{"formula": "α-cristobalite SiO2(101) surface with 4.9 single silanol groups per nm²", "case": "band of the O-C stretch of CH3 bonded to O (mixed with the bend of OH bonded to Hf and Si; the lower in wavenumber of 2 such; one mode per cell) at the reacting site after the step O-Hf(OMe)3* + H2S → O-Hf(OMe)2(SH)* + MeOH (earlier: Hf(OMe)4 monomer binds at O-H and loses OMe as MeOH), 1.6 nm² cell", "xc": "rev-vdW-DF2", "remark": "the product may have lower forms", "average length of the bonds undergoing the stretching vibration [Å]": 1.425}